{"formula": "Sc₃Ir₂In₃(101̄0) surface", "sg": "P6̄2m", "case": "thickness t = 6.4 Å", "xc": "HISS", "calculated energy gap [eV]": 0.00}
{"formula": "Cr2GaSe4", "sg": "Fd-3m", "xc": "DFT (PBEsol)", "average DOS within approximately ±0.4 eV of the Fermi level [states/eV per atom]": 0.363, "spin polarisation in the vicinity of the Fermi level [%]": 16.03, "largest atomic spin magnetic moment [μB]": 2.976}
{"formula": "VPdS₂(112̄0) surface", "sg": "P6̄m2", "case": "thickness t = 9.2 Å", "xc": "r2SCAN meta-GGA", "average nearest-neighbour interatomic distance [Å]": 2.272, "distance between the top and bottom atomic planes of the slab [Å]": 8.017, "shortest interatomic distance [Å]": 2.199}
{"formula": "Zr₅TaZn₄", "sg": "P4/mmm", "case": "Ta_Zn⁰ (next to 6 Zn and 8 Zr), vs. pure elements, 40 atoms/cell", "xc": "r²SCAN+D3(BJ)-ATM", "remark": "doubtful: it includes the strain energy of another functional's geometry", "energy of formation [eV]": 0.97}
{"formula": "WMo3N2", "sg": "P-4m2", "case": "neutral Mo vacancy (site 2 of 3), 24-atom cell", "xc": "rVV10", "average DOS within approximately ±0.4 eV of the Fermi level [states/eV per atom]": 0.544}
{"formula": "ZnInPO", "sg": "Pmc2₁", "xc": "DFT (PBEsol)", "average DOS within approximately ±0.4 eV of the Fermi level [states/eV per atom]": 0.104}
{"formula": "NbV4Mn5", "sg": "P4/mmm", "xc": "DFT (PBEsol)", "single-crystal elastic constant C33 [GPa]": 479.1, "single-crystal elastic constant C44 [GPa]": 84.35, "νH": 0.309, "longitudinal sound velocity vl (polycrystalline) [km s⁻¹]": 7.136, "transverse sound velocity vt of the polycrystalline aggregate [km s⁻¹]": 3.751, "Debye characteristic temperature from elastic data [K]": 546.6}
{"formula": "scheelite LuVO₄", "xc": "r2SCAN meta-GGA", "harmonic average of the effective mass of holes over crystal directions [m0]": 2.110}
{"formula": "CoNi₅", "sg": "P6̄m2", "xc": "r2SCAN meta-GGA", "softest optical mode frequency at q = 0 (negative if unstable) [1/cm]": 68.63}
{"formula": "IrRh2Ni2Al5", "sg": "R3m", "xc": "DFT (PBEsol)", "ΔHf [eV/atom]": -0.87}
{"formula": "LiN₃(112̄0) surface", "sg": "R3̄m", "case": "thickness t = 6.5 Å", "xc": "WC", "remark": "doubtful: it includes the strain energy of another functional's geometry", "surface energy per unit area [J/m^2]": 0.26}
{"formula": "TiCoAl₂", "sg": "P4/mmm", "case": "V_Co⁰, periodic cell with 32 atoms", "xc": "DFT (PBEsol)", "average DOS within approximately ±0.4 eV of the Fermi level [states/eV per atom]": 0.733}
{"formula": "InCrO₂", "sg": "R3̄m", "case": "Co_Cr, sublattice concentration 1/7", "xc": "r²SCAN+rVV10", "remark": "doubtful: the moment doesn't fit the electron count, so bands are partly filled on this k-mesh", "calculated width of the largest electronic gap close to EF [eV]": 0.536, "calculated occupied-unoccupied gap [eV]": 0.000}
{"formula": "ZnAl", "sg": "P4/nmm", "case": "neutral C interstitial, 32-atom cell, Al-rich", "xc": "HSE06 hybrid DFT", "remark": "doubtful: it includes the strain energy of another functional's geometry", "energy of formation [eV]": 1.55}
{"formula": "MgZnTe₂", "sg": "Pmn2₁", "xc": "PET-OMAD-S+D3(BJ) (machine-learned potential)", "ΔHf [eV/atom]": -0.52}
{"formula": "TiCo4Pt", "sg": "F-43m", "case": "neutral Co vacancy, 24-atom cell", "xc": "TM", "remark": "doubtful", "average DOS within approximately ±0.4 eV of the Fermi level [states/eV per atom]": 1.126, "spin polarisation in the vicinity of the Fermi level [%]": -57.86, "total spin moment ms of the cell [μB]": 21.86, "largest atomic spin magnetic moment [μB]": 1.633}
{"formula": "RaCd₂P₂", "sg": "P3̄m1", "xc": "N12-SX", "calculated lowest direct bandgap [eV]": 1.359}
{"formula": "SrRu₂IrGa₄", "sg": "R3̄m", "case": "Ni_Ir, sublattice concentration 1/4", "xc": "HSE12s", "average DOS within approximately ±0.4 eV of the Fermi level [states/eV per atom]": 0.406}
{"formula": "Zr₂Ga(101̄0) surface", "sg": "P6₃/mmc", "case": "thickness t = 4.2 Å", "xc": "r²SCAN+D3(BJ)", "surface energy per unit area [J/m^2]": 2.21}
{"formula": "La₂Fe₂CoPtB₄", "sg": "C222", "xc": "SevenNet-l3i5 (machine-learned potential)", "bulk modulus B0 [GPa]": 109}
{"formula": "Sc₂CoNiGa₁₀", "sg": "P4/mmm", "case": "V_Ga⁰ (next to 8 Ga and 4 Sc), vs. pure elements, 28 atoms/cell", "xc": "PET-MAD-S 1.6 (machine-learned potential)", "energy of formation [eV]": 0.90}
{"formula": "LuH₂Br", "case": "V_Lu⁰ in a sheet, periodic cell with 32 atoms", "xc": "r²SCAN+rVV10", "remark": "doubtful", "work function [eV]": 6.81}
{"formula": "Ca₄PbTe₅(110) surface", "sg": "I4/mmm", "case": "thickness t = 9.5 Å", "xc": "DFT (PBEsol)", "EA [eV]": 3.25}
{"formula": "Zn₃Ga₅", "sg": "R3̄m", "case": "Cd_Zn, sublattice concentration 1/12", "xc": "AM05", "remark": "doubtful: it includes the strain energy of another functional's geometry", "energy of substitution [eV]": 0.18}
{"formula": "MgWRh₆", "sg": "P4/mmm", "case": "Mo_W, sublattice concentration 1/4", "xc": "r2SCAN meta-GGA", "energy of substitution [eV]": 0.11}
{"formula": "γ-Ba₄Ta₂O₉", "sg": "P6₃/m", "case": "Hf_Ta, sublattice concentration 1/4", "xc": "WC", "total spin moment ms of the cell [μB]": 0.999, "largest atomic spin magnetic moment [μB]": 0.166}
{"formula": "AgNiO₂(001) surface", "sg": "C2/c", "case": "thickness t = 5.0 Å", "xc": "HSE06 hybrid DFT", "ionization energy [eV]": 6.16}
{"formula": "ZrV2SnSe8", "sg": "C2", "case": "sheet, 1 layer", "xc": "rMS-RPBEl", "average DOS within approximately ±0.2 eV of the Fermi level [states/eV per atom]": 0.275, "spin polarisation in the vicinity of the Fermi level [%]": 65.06, "largest atomic spin magnetic moment [μB]": 1.419}
{"formula": "Zr4TiIn3", "sg": "I4/mmm", "case": "(100) surface, 10.8 Å film", "xc": "r²SCAN+SOC", "average DOS within approximately ±0.2 eV of the Fermi level [states/eV per atom]": 0.944}
{"formula": "ZrTaMo₂S₈", "sg": "P6̄m2", "case": "Se_S (site 1 of 4), sublattice concentration 1/32", "xc": "GFN1-xTB (tight binding)", "remark": "doubtful: it relaxed to a cell whose proportions differ from the given one's by over 8%", "average DOS within approximately ±0.4 eV of the Fermi level [states/eV per atom]": 0.296}
{"formula": "Ca₂MnNi₃As₄", "sg": "C222", "case": "La_Ca, sublattice concentration 1/6", "xc": "r2SCAN meta-GGA", "a-axis length [Å]": 5.886, "b lattice parameter [Å]": 5.886, "c lattice constant [Å]": 9.831, "average distance from the dopant site to its 16 nearest neighbors [Å]": 3.212, "ΔV_atom/V_atom [%]": 1.034}
{"formula": "CoSnF₆", "sg": "R3̄", "xc": "HSE06 hybrid DFT", "remark": "doubtful: it includes the strain energy of another functional's geometry", "ΔHf [eV/atom]": -2.59}